First-principles data

- W₃MoS₂Se₆, sheet, +2% in-plane biaxial strain: DFT-PBE (remark: doubtful) harmonic average of the effective mass of holes over crystal directions 0.911 m0
- Ge₃Sc₂Se₃Te₃ (C2/m), uniaxial strain ∥ [001]: -0.8%: DFT-PBE (remark: doubtful: the gap is so narrow that the bands may be inverted) harmonic average of the effective mass of holes over crystal directions 0.342 m0
- Al₂Sc₄GaN₇ (I4mm): LAK harmonic average of the effective mass of holes over crystal directions 0.392 m0
- ScGaLu₂O₆ (P6̄m2), uniaxial strain ∥ [11̄00]: +4.5%: vdW-DF2 harmonic average of the effective mass of holes over crystal directions 1.333 m0
- GaSc₃H₁₂ (R3̄m): DFT-r2SCAN (remark: doubtful) harmonic average of the effective mass of holes over crystal directions 0.606 m0
- rutile TiO2 (P42/mnm), at 3 GPa: TASK harmonic average of the effective mass of holes over crystal directions 2.639 m0; vs observed: TiO2 (anatase, I41/amd) at ambient pressure: hole mass 0.8 m_e (298 K)
- pyrite-type SnO₂, pressurized to 8 GPa: PBEsol+D3 (remark: doubtful) harmonic average of the effective mass of holes over crystal directions 2.381 m0
- Zn₅Hg₂MgTe₈ (P3m1): DFT-PBEsol (remark: doubtful: the gap is so narrow that the bands may be inverted) harmonic average of the effective mass of holes over crystal directions 0.146 m0
- ilmenite-type MgSnO3 (R-3): GLLB-SC harmonic average of the effective mass of holes over crystal directions 2.112 m0
- cubic CsO₄Cl, uniaxial strain ∥ [110]: -0.5%: DFT-r2SCAN (remark: doubtful) harmonic average of the effective mass of holes over crystal directions 3.609 m0
- AlGa₅N₆ (P3m1): DFT (LDA) harmonic average of the effective mass of holes over crystal directions 0.527 m0
- GaScYN₃ (I4mm): revPBE (remark: doubtful) harmonic average of the effective mass of holes over crystal directions 0.323 m0